DFT results

- Sr2LaZn2 (P4/mbm): r²SCAN ratio of absorption cross-section to particle volume for a small sphere suspended in water at wavelengths of 400 to 700 nm 31 μm²/μm³, ratio of absorption cross-section to particle volume for a small sphere suspended in water at wavelengths of 700 to 1350 nm 6.8 μm²/μm³
- Pd2Au2Zn7 (C2/m): r²SCAN ratio of absorption cross-section to particle volume for a small sphere suspended in water at wavelengths of 400 to 700 nm 17 μm²/μm³, ratio of absorption cross-section to particle volume for a small sphere suspended in water at wavelengths of 700 to 1350 nm 2.7 μm²/μm³
- TiTaRh (Cmcm): r²SCAN ratio of absorption cross-section to particle volume for a small sphere suspended in water at wavelengths of 400 to 700 nm 11 μm²/μm³, ratio of absorption cross-section to particle volume for a small sphere suspended in water at wavelengths of 700 to 1350 nm 3.8 μm²/μm³
- MgPd3 (Fm-3m): r²SCAN ratio of absorption cross-section to particle volume for a small sphere suspended in water at wavelengths of 400 to 700 nm 18 μm²/μm³, ratio of absorption cross-section to particle volume for a small sphere suspended in water at wavelengths of 700 to 1350 nm 5.0 μm²/μm³
- Ca3Y3Ni4 (Amm2): r²SCAN ratio of absorption cross-section to particle volume for a small sphere suspended in water at wavelengths of 400 to 700 nm 19 μm²/μm³, ratio of absorption cross-section to particle volume for a small sphere suspended in water at wavelengths of 700 to 1350 nm 5.3 μm²/μm³
- Nb2Ni3Rh3 (Pmmm): r²SCAN ratio of absorption cross-section to particle volume for a small sphere suspended in water at wavelengths of 400 to 700 nm 6.5 μm²/μm³, ratio of absorption cross-section to particle volume for a small sphere suspended in water at wavelengths of 700 to 1350 nm 2.1 μm²/μm³
- Zr3Au2Al (P4/mmm): r²SCAN ratio of absorption cross-section to particle volume for a small sphere suspended in water at wavelengths of 400 to 700 nm 20 μm²/μm³, ratio of absorption cross-section to particle volume for a small sphere suspended in water at wavelengths of 700 to 1350 nm 5.2 μm²/μm³
- Ca2AgAu4Si3 (P-4m2): r²SCAN ratio of absorption cross-section to particle volume for a small sphere suspended in water at wavelengths of 400 to 700 nm 22 μm²/μm³, ratio of absorption cross-section to particle volume for a small sphere suspended in water at wavelengths of 700 to 1350 nm 7.4 μm²/μm³
- Ti6IrPt (Pm-3): r²SCAN ratio of absorption cross-section to particle volume for a small sphere suspended in water at wavelengths of 400 to 700 nm 17 μm²/μm³, ratio of absorption cross-section to particle volume for a small sphere suspended in water at wavelengths of 700 to 1350 nm 3.5 μm²/μm³
- YZr3Rh4 (R-3m): r²SCAN ratio of absorption cross-section to particle volume for a small sphere suspended in water at wavelengths of 400 to 700 nm 16 μm²/μm³, ratio of absorption cross-section to particle volume for a small sphere suspended in water at wavelengths of 700 to 1350 nm 5.2 μm²/μm³
- Cu5Au6Ge (Cmmm): r²SCAN ratio of absorption cross-section to particle volume for a small sphere suspended in water at wavelengths of 400 to 700 nm 25 μm²/μm³, ratio of absorption cross-section to particle volume for a small sphere suspended in water at wavelengths of 700 to 1350 nm 2.2 μm²/μm³
- Cu8ZnGe2 (Immm): r²SCAN ratio of absorption cross-section to particle volume for a small sphere suspended in water at wavelengths of 400 to 700 nm 24 μm²/μm³, ratio of absorption cross-section to particle volume for a small sphere suspended in water at wavelengths of 700 to 1350 nm 2.2 μm²/μm³
- Sr3Pd4Sn4 (Immm): r²SCAN ratio of absorption cross-section to particle volume for a small sphere suspended in water at wavelengths of 400 to 700 nm 32 μm²/μm³, ratio of absorption cross-section to particle volume for a small sphere suspended in water at wavelengths of 700 to 1350 nm 8.7 μm²/μm³
- Hf4NiRh (I422): r²SCAN ratio of absorption cross-section to particle volume for a small sphere suspended in water at wavelengths of 400 to 700 nm 16 μm²/μm³, ratio of absorption cross-section to particle volume for a small sphere suspended in water at wavelengths of 700 to 1350 nm 4.0 μm²/μm³
- Sc2CrInC (P4/mmm): r²SCAN ratio of absorption cross-section to particle volume for a small sphere suspended in water at wavelengths of 400 to 700 nm 13 μm²/μm³, ratio of absorption cross-section to particle volume for a small sphere suspended in water at wavelengths of 700 to 1350 nm 7.3 μm²/μm³
- ZrTi2Fe (P4/mmm): r²SCAN ratio of absorption cross-section to particle volume for a small sphere suspended in water at wavelengths of 400 to 700 nm 13 μm²/μm³, ratio of absorption cross-section to particle volume for a small sphere suspended in water at wavelengths of 700 to 1350 nm 4.4 μm²/μm³